DFT results

Q: What does rev-vdW-DF2 give for the reaction CH2C(C)CH* → CH2CC* + CH* on Ru(0001) (remark: this method missed its lab check)?
A: The activation energy (E_a) relative to the adsorbed reactant state is 0.80 eV.